Relaxed structures from a DFT study of Ge on Ga's site at the As core of the 90° Shockley partial in GaAs (F-43m)

They can include metastable forms and reference structures, such as a clean host or a free molecule. Learned potentials proposed many of the starting structures, and made any amorphous part.

The defect in the dipole's cell (As288Ga287Ge, net moment 1 μB), relaxed in r2SCAN:
576
Lattice="19.6274 -19.6999 0.0151 21.968 19.6999 -0.0305 0 0 16.0337" pbc="T T T"
Ga 22.722 -15.997 0.009
As 22.622 -13.539 0.008
Ga 18.001 -12.71 0.01
As 10.978 -10.259 0.018
As 17.969 -10.25 0.008
As 24.875 -10.236 0.005
Ga 20.288 -9.434 0.008
Ga 27.176 -9.438 0
As 20.325 -6.977 0.008
As 27.196 -6.991 0.015
Ga 29.481 -6.17 0.037
Ga 8.596 -6.118 0.015
Ga 15.701 -6.141 0.002
Ga 22.639 -6.149 0.008
As 8.503 -3.661 0.016
As 15.826 -3.684 -0.001
As 22.747 -3.694 0.012
As 29.556 -3.731 0.023
Ga 3.813 -2.867 0.01
Ga 18.185 -2.869 0.006
Ga 25.057 -2.853 0.012
As 18.523 -0.425 0.006
As 25.392 -0.415 -0.01
Ga 1.111 0.416 0.017
Ga 20.841 0.422 -0.006
As 28.151 2.836 -0.01
As 35.445 2.826 -0.005
As 21.137 2.87 0.004
As 14.357 3 -0.005
Ga 16.64 3.747 0.004
Ga 23.47 3.704 0.003
Ga 37.754 3.711 -0.018
As 30.596 6.083 0.02
As 16.711 6.183 0.008
As 23.581 6.16 0.002
Ga 32.93 6.948 -0.008
Ga 19.005 6.988 0.001
Ga 25.912 6.975 0.005
As 12.13 9.423 -0.016
As 19.024 9.436 0.001
As 25.947 9.436 -0.002
Ga 14.432 10.204 0.021
Ga 21.322 10.263 -0.007
Ga 28.274 10.257 0.006
As 21.282 12.718 -0.014
As 28.247 12.722 -0.009
Ga 16.686 13.467 -0.018
Ga 23.585 13.543 -0.016
As 23.476 15.998 -0.028
Ga 18.858 16.8 -0.025
As 3.451 -0.416 0.075
Ga 7.908 0.395 0.057
Ga 30.561 3.586 0.067
As 14.396 12.642 0.057
Ga 31.866 -3.003 0.194
Ga 13.883 0.617 0.273
As 32.407 -0.616 0.66
Ga 11.64 0.607 1.305
As 34.702 -0.61 1.723
Ga 12.178 -6.052 1.943
As 12.239 -3.569 1.853
As 28.739 -0.457 1.95
As 10.967 2.931 1.897
Ga 8.7 7.008 1.948
As 16.984 -16.816 2.005
Ga 19.287 -15.984 2.012
As 19.17 -13.532 2.011
As 26.044 -13.507 1.99
Ga 14.468 -12.747 2.012
Ga 21.475 -12.715 2.01
As 14.465 -10.264 2.007
As 21.438 -10.259 2.009
As 28.304 -10.259 1.994
Ga 30.61 -9.506 2.004
Ga 9.816 -9.392 2.026
Ga 16.799 -9.434 2.014
Ga 23.737 -9.431 2.012
As 30.606 -7.079 2.003
As 16.839 -6.966 2.02
As 23.766 -6.979 2.011
As 9.829 -6.9 2.014
Ga 19.175 -6.153 2.015
Ga 26.065 -6.161 2.015
As 5.027 -3.671 2.023
As 19.295 -3.694 2.025
As 26.16 -3.71 2.006
Ga 35.105 -3.023 1.992
Ga 21.628 -2.858 2.015
Ga 28.462 -2.91 2.023
Ga 14.681 -2.809 1.983
As 21.92 -0.409 2.017
Ga 17.493 0.409 2.039
Ga 24.256 0.433 1.982
Ga 39.291 0.433 1.968
As 4.237 2.87 1.998
As 17.713 2.866 2.009
As 24.621 2.875 2.006
Ga 34.148 3.569 1.997
Ga 20.017 3.696 2.012
Ga 26.998 3.674 2.007
Ga 6.49 3.751 1.96
Ga 13.208 3.822 1.97
As 27.082 6.142 2.008
As 34.097 6.071 1.989
As 13.266 6.244 2.001
As 20.127 6.152 2.006
Ga 29.434 6.935 2.031
Ga 15.573 6.981 2.01
Ga 22.436 6.985 2.006
As 15.58 9.418 2.022
As 22.472 9.444 2.001
As 29.463 9.425 2.009
Ga 17.871 10.239 2.005
Ga 24.788 10.27 2.001
As 17.829 12.686 1.998
As 24.761 12.731 1.993
Ga 20.116 13.522 1.99
Ga 27.08 13.568 1.998
As 20.012 15.975 1.977
Ga 22.291 16.815 1.976
As 21.971 19.272 1.983
Ga 32.89 -6.293 2.105
Ga 7.347 -2.793 2.062
As 15.204 -0.399 2.065
Ga 4.65 0.422 2.063
As 31.699 2.762 2.12
As 32.855 -3.867 2.213
As 7.033 -0.339 2.202
Ga 31.002 0.389 2.398
As 11.751 -0.362 3.634
Ga 35.705 0.415 3.849
Ga 11.19 -2.752 3.914
As 38.088 -0.428 3.901
Ga 27.639 0.402 3.926
Ga 9.855 3.799 3.926
As 9.844 6.232 3.944
As 20.44 -16.824 4.015
Ga 22.731 -15.996 4.02
As 15.676 -13.543 4.011
As 22.617 -13.545 4.014
Ga 17.998 -12.718 4.013
Ga 24.907 -12.723 4.009
As 10.981 -10.264 4.023
As 17.971 -10.259 4.013
As 24.863 -10.276 4.011
Ga 27.155 -9.477 4.001
Ga 13.304 -9.389 4.004
Ga 20.289 -9.44 4.013
As 20.326 -6.983 4.015
As 27.157 -7.044 4.01
As 13.324 -6.9 3.983
Ga 29.462 -6.325 4.011
Ga 15.68 -6.11 4.024
Ga 22.636 -6.149 4.013
Ga 8.674 -6.003 4.025
As 29.456 -3.914 4.001
As 36.24 -3.765 4.012
As 22.755 -3.696 4.013
As 15.773 -3.644 4.035
As 8.7 -3.495 4.03
Ga 3.789 -2.879 4.016
Ga 18.153 -2.85 4.028
Ga 25.067 -2.866 4.007
As 3.448 -0.424 4.017
As 25.333 -0.416 3.996
Ga 1.134 0.421 3.993
As 28.141 2.828 4.033
As 14.28 2.874 3.96
As 21.147 2.872 4.016
As 35.417 2.856 3.982
As 7.572 2.997 3.99
Ga 16.577 3.68 4.006
Ga 23.479 3.708 4.009
Ga 37.754 3.699 3.97
As 16.68 6.135 4.012
As 23.592 6.168 4.008
Ga 32.938 6.942 4.003
Ga 12.134 7.018 4.005
Ga 18.98 6.959 4.008
Ga 25.924 6.99 4.008
As 12.127 9.447 4.011
As 19.01 9.412 4.005
As 25.969 9.459 4.003
Ga 14.439 10.193 4.033
Ga 21.309 10.249 4.004
Ga 28.302 10.298 4.005
As 21.27 12.704 3.995
As 28.307 12.783 3.995
Ga 16.689 13.486 4.009
Ga 23.573 13.531 3.993
As 23.461 15.985 3.982
Ga 18.856 16.82 3.969
As 18.5 -0.407 4.092
Ga 14.048 0.397 4.051
Ga 20.84 0.423 4.051
Ga 30.566 3.605 4.118
As 30.594 6.093 4.065
As 14.422 12.621 4.065
Ga 31.668 -3.039 4.215
Ga 8.07 0.607 4.289
As 31.149 -0.638 4.726
Ga 10.307 0.598 5.329
As 28.865 -0.612 5.782
As 34.798 -0.476 5.896
Ga 39.254 0.42 5.92
As 10.938 2.923 5.907
As 16.96 -16.824 6.009
Ga 19.272 -15.997 6.016
As 19.161 -13.541 6.02
As 26.042 -13.505 6.026
Ga 14.508 -12.702 6.015
Ga 21.468 -12.723 6.02
As 21.431 -10.267 6.02
As 28.307 -10.261 6.003
As 14.486 -10.234 6.005
Ga 30.605 -9.482 6.03
Ga 9.818 -9.394 6.027
Ga 16.817 -9.423 6.016
Ga 23.73 -9.441 6.011
As 30.604 -7.052 6.043
As 16.857 -6.963 6.014
As 23.755 -6.991 6.018
As 9.828 -6.903 6.027
Ga 26.055 -6.191 6.008
Ga 12.175 -6.053 6.008
Ga 19.19 -6.15 6.02
As 5.002 -3.702 6.012
As 19.316 -3.696 6.017
As 26.128 -3.748 6.019
As 12.226 -3.566 6.006
Ga 28.426 -3.012 5.982
Ga 21.65 -2.86 6.02
Ga 35.085 -2.938 5.997
Ga 7.307 -2.813 6.013
As 21.98 -0.414 6.033
Ga 24.301 0.44 6.02
As 4.233 2.876 6.012
As 17.69 2.864 6.018
As 24.617 2.884 6.02
Ga 13.227 3.716 5.975
Ga 20.008 3.688 6.015
Ga 26.977 3.694 6.014
Ga 34.234 3.687 6.026
Ga 6.497 3.753 6.019
As 20.12 6.147 6.014
As 13.252 6.169 5.996
As 27.077 6.157 6.019
As 34.155 6.151 6.005
Ga 8.705 6.999 5.964
Ga 15.554 6.953 6.017
Ga 22.432 6.977 6.011
Ga 29.42 6.971 6.042
As 15.575 9.394 6.031
As 22.468 9.435 6.007
As 29.457 9.448 6.018
Ga 17.869 10.22 6.009
Ga 24.784 10.257 6.006
As 17.836 12.666 6.002
As 24.751 12.715 5.997
Ga 20.116 13.529 5.997
Ga 27.068 13.544 5.994
As 20.011 15.987 5.977
Ga 22.293 16.826 5.983
As 21.979 19.285 5.961
Ga 32.901 -6.288 6.075
As 32.874 -3.859 6.137
Ga 14.636 -2.781 6.061
As 6.751 -0.403 6.094
Ga 4.473 0.412 6.054
Ga 17.31 0.419 6.086
As 31.909 2.82 6.13
As 14.919 -0.33 6.204
Ga 32.563 0.434 6.395
As 10.198 -0.389 7.638
Ga 10.813 -2.777 7.914
Ga 27.906 0.407 7.947
Ga 35.933 0.387 7.869
Ga 9.87 3.768 7.927
As 20.431 -16.825 8.024
Ga 22.722 -15.997 8.025
As 15.681 -13.531 8.024
As 22.622 -13.539 8.024
Ga 18.002 -12.709 8.027
Ga 24.904 -12.681 8.017
As 10.982 -10.253 8.035
As 17.972 -10.248 8.026
As 24.876 -10.235 8.018
Ga 13.315 -9.415 8.013
Ga 20.291 -9.431 8.025
Ga 27.177 -9.438 8.001
As 20.332 -6.972 8.03
As 27.198 -6.989 8.014
As 13.356 -6.942 7.991
Ga 29.486 -6.175 8.023
Ga 8.596 -6.118 8.032
Ga 15.704 -6.138 8.02
Ga 22.649 -6.144 8.027
As 36.239 -3.794 7.981
As 8.503 -3.661 8.033
As 15.83 -3.682 8.016
As 22.768 -3.686 8.029
As 29.568 -3.731 8.026
Ga 3.813 -2.866 8.028
Ga 18.189 -2.866 8.025
Ga 25.086 -2.852 8.02
As 18.531 -0.422 8.026
As 25.507 -0.415 7.961
As 38.231 -0.436 7.957
Ga 1.109 0.416 8.034
Ga 20.853 0.422 8.018
As 35.446 2.825 8.009
As 7.627 2.878 8
As 21.14 2.871 8.022
As 28.187 2.851 7.995
As 14.355 3.001 8.011
Ga 16.638 3.75 8.022
Ga 23.472 3.706 8.023
Ga 37.756 3.71 7.998
As 30.602 6.105 8.037
As 9.839 6.204 7.963
As 16.709 6.185 8.024
As 23.582 6.162 8.02
Ga 12.133 6.985 8
Ga 19.003 6.991 8.018
Ga 25.914 6.972 8.024
Ga 32.939 6.957 8.011
As 12.128 9.425 8.011
As 19.023 9.437 8.017
As 25.948 9.434 8.016
Ga 14.435 10.192 8.035
Ga 21.321 10.265 8.01
Ga 28.274 10.258 8.024
As 21.281 12.72 8.002
As 28.247 12.723 8.008
Ga 16.687 13.466 8.001
Ga 23.585 13.544 8.001
As 23.475 15.999 7.99
Ga 18.859 16.8 7.983
As 3.45 -0.416 8.092
Ga 7.908 0.395 8.075
Ga 30.59 3.619 8.086
As 14.402 12.626 8.065
Ga 31.885 -3.014 8.19
Ga 13.88 0.619 8.291
As 32.448 -0.629 8.653
Ga 11.639 0.607 9.323
As 34.722 -0.619 9.74
As 12.239 -3.569 9.87
As 10.966 2.931 9.914
As 16.982 -16.815 10.022
Ga 19.287 -15.984 10.029
As 19.172 -13.53 10.028
As 26.043 -13.506 10.006
Ga 14.472 -12.743 10.029
Ga 21.478 -12.712 10.027
As 14.469 -10.26 10.025
As 21.444 -10.255 10.027
As 28.3 -10.263 10.002
Ga 30.604 -9.525 10.038
Ga 9.817 -9.391 10.044
Ga 16.803 -9.43 10.032
Ga 23.745 -9.427 10.025
As 30.604 -7.071 10.032
As 16.843 -6.962 10.038
As 23.783 -6.974 10.036
As 9.829 -6.899 10.031
Ga 12.178 -6.051 9.96
Ga 19.18 -6.148 10.034
Ga 26.081 -6.139 10.001
As 5.026 -3.671 10.04
As 19.307 -3.689 10.04
As 26.177 -3.694 10.031
Ga 35.13 -3.03 10
Ga 21.644 -2.851 10.03
Ga 28.484 -2.909 10.025
Ga 14.681 -2.809 9.999
As 28.819 -0.46 10.019
As 21.977 -0.406 10.018
Ga 24.34 0.426 9.983
Ga 39.279 0.432 9.979
As 4.236 2.871 10.015
As 17.714 2.868 10.025
As 24.639 2.873 10.016
Ga 34.153 3.575 10.013
Ga 20.017 3.698 10.028
Ga 27.016 3.66 10.033
Ga 6.49 3.75 9.978
Ga 13.209 3.817 9.988
As 27.09 6.133 10.022
As 34.104 6.076 10.006
As 13.27 6.238 10.019
As 20.127 6.154 10.022
Ga 8.701 7 9.964
Ga 15.576 6.979 10.029
Ga 22.436 6.986 10.024
As 15.584 9.416 10.039
As 22.472 9.445 10.017
As 29.464 9.427 10.027
Ga 17.875 10.239 10.022
Ga 24.788 10.27 10.018
As 17.834 12.687 10.015
As 24.761 12.731 10.009
Ga 20.12 13.525 10.007
Ga 27.08 13.568 10.015
As 20.008 15.977 9.991
Ga 22.288 16.817 9.992
As 21.963 19.274 9.997
Ga 32.923 -6.31 10.118
Ga 7.346 -2.793 10.079
As 15.204 -0.399 10.079
Ga 4.649 0.422 10.081
Ga 17.493 0.411 10.054
As 31.714 2.781 10.129
Ga 29.438 6.938 10.054
As 32.89 -3.902 10.189
As 7.032 -0.339 10.22
Ga 31.117 0.39 10.403
As 11.751 -0.363 11.651
Ga 11.189 -2.752 11.93
As 38.086 -0.428 11.921
Ga 35.701 0.411 11.88
Ga 9.856 3.796 11.943
As 20.442 -16.82 12.031
Ga 22.734 -15.991 12.037
As 15.676 -13.544 12.028
As 22.623 -13.537 12.032
Ga 17.999 -12.718 12.03
Ga 24.915 -12.714 12.026
As 10.982 -10.265 12.04
As 17.973 -10.258 12.03
As 24.874 -10.258 12.029
Ga 27.18 -9.49 12.02
Ga 13.304 -9.389 12.02
Ga 20.292 -9.438 12.031
As 20.332 -6.98 12.032
As 27.164 -7.027 12.032
As 13.324 -6.899 12
Ge 29.47 -6.266 12.039
Ga 15.68 -6.108 12.039
Ga 22.643 -6.142 12.032
Ga 8.674 -6.004 12.042
As 36.241 -3.766 12.035
As 22.764 -3.69 12.03
As 15.775 -3.642 12.05
As 8.699 -3.495 12.046
Ga 3.786 -2.878 12.032
Ga 25.076 -2.855 12.037
Ga 18.156 -2.848 12.039
As 3.445 -0.423 12.032
As 25.376 -0.413 12.019
Ga 1.129 0.423 12.008
Ga 20.86 0.421 12.047
Ga 27.71 0.369 12.043
As 14.282 2.869 11.976
As 21.152 2.872 12.027
As 35.412 2.853 12.002
As 7.572 2.997 12.007
Ga 16.578 3.68 12.023
Ga 23.487 3.7 12.024
Ga 37.749 3.697 11.989
As 16.682 6.135 12.031
As 9.845 6.231 11.961
As 23.596 6.163 12.021
Ga 32.938 6.94 12.02
Ga 12.137 7.005 12.022
Ga 18.981 6.959 12.025
Ga 25.928 6.985 12.022
As 12.138 9.437 12.028
As 19.012 9.412 12.022
As 25.97 9.455 12.017
Ga 21.31 10.25 12.021
Ga 28.302 10.297 12.024
As 21.271 12.706 12.012
As 28.307 12.782 12.013
Ga 16.701 13.487 12.027
Ga 23.574 13.532 12.01
As 23.457 15.986 11.999
Ga 18.857 16.82 11.988
As 29.501 -3.848 12.054
As 18.513 -0.406 12.097
Ga 14.048 0.394 12.066
As 28.152 2.817 12.057
Ga 30.567 3.596 12.137
As 30.598 6.087 12.082
Ga 14.45 10.187 12.053
As 14.434 12.616 12.087
Ga 31.785 -3.03 12.186
Ga 8.07 0.607 12.306
As 31.33 -0.676 12.59
Ga 10.307 0.597 13.346
As 28.915 -0.538 13.947
As 34.835 -0.476 13.948
Ga 39.253 0.419 13.941
As 10.939 2.922 13.925
As 16.959 -16.825 14.027
Ga 19.271 -15.996 14.034
As 19.162 -13.539 14.037
As 26.042 -13.504 14.044
Ga 14.503 -12.708 14.032
Ga 21.47 -12.721 14.038
As 21.435 -10.263 14.037
As 28.304 -10.265 14.03
As 14.483 -10.239 14.021
Ga 30.602 -9.501 14.033
Ga 9.817 -9.396 14.044
Ga 16.814 -9.425 14.032
Ga 23.735 -9.436 14.034
As 16.853 -6.965 14.028
As 23.768 -6.986 14.031
As 9.828 -6.904 14.044
Ga 19.186 -6.151 14.033
Ga 12.174 -6.054 14.024
As 5.001 -3.701 14.028
As 19.311 -3.697 14.03
As 26.142 -3.725 14.047
As 12.226 -3.567 14.022
Ga 21.644 -2.86 14.034
Ga 35.098 -2.935 14.029
Ga 7.307 -2.813 14.029
As 21.969 -0.416 14.04
Ga 24.287 0.434 14.029
As 4.233 2.877 14.029
As 17.692 2.863 14.033
As 24.618 2.879 14.035
Ga 13.229 3.709 13.991
Ga 20.011 3.685 14.027
Ga 26.981 3.694 14.034
Ga 34.218 3.674 14.045
Ga 6.497 3.753 14.036
As 20.122 6.145 14.029
As 34.15 6.141 14.023
As 13.257 6.161 14.011
As 27.075 6.157 14.034
Ga 8.707 6.991 13.983
Ga 15.557 6.953 14.036
Ga 22.435 6.974 14.025
As 22.469 9.433 14.023
As 29.457 9.444 14.035
Ga 17.873 10.22 14.027
Ga 24.785 10.255 14.021
As 17.841 12.666 14.022
As 24.752 12.715 14.013
Ga 20.12 13.531 14.015
Ga 27.068 13.544 14.011
As 20.009 15.988 13.998
Ga 22.291 16.827 14.001
As 21.979 19.287 13.978
As 30.605 -7.047 14.06
Ga 32.924 -6.264 14.089
Ga 26.064 -6.159 14.064
Ga 28.422 -2.909 14.053
Ga 14.636 -2.782 14.076
As 6.75 -0.403 14.11
Ga 4.472 0.413 14.069
Ga 17.316 0.418 14.094
As 31.896 2.789 14.146
Ga 29.421 6.964 14.059
As 15.579 9.396 14.055
As 32.881 -3.846 14.172
As 14.923 -0.331 14.218
Ga 32.575 0.399 14.371
As 10.198 -0.389 15.654
Ga 10.814 -2.777 15.93
Ga 27.759 0.392 15.923
Ga 35.951 0.395 15.91
Ga 9.871 3.767 15.944
As 20.431 -16.825 16.04
As 15.679 -13.531 16.04
Ga 24.903 -12.681 16.037
Ga 13.311 -9.42 16.029
As 13.353 -6.946 16.007
As 36.237 -3.794 16.015
As 38.243 -0.436 15.986
As 7.628 2.878 16.016
As 9.84 6.204 15.982
Ga 12.134 6.984 16.007
